Calculations on Al/Ni-terminated NiAl(110) with adsorbed AlH2(CH2CHCH2) with rev-vdW-DF2 yield a maximum Al-H bond length within the adsorbate of 1.85 Å.